Q: What does HSE give for KAgNaIrH₆ (F4̄3m, cubic) (remark: doubtful: it includes the strain energy of another functional's geometry)?
A: The excess enthalpy over a mechanical mixture of Fm3̄m K₂NaIrH₆ and Fm3̄m Ag₂NaIrH₆ is 12.40 meV per atom.